Calculated properties

[r2SCAN] NpPt in Cmcm, (010) surface, 20.6 Å film: calculated band gap Eg = 0.0 eV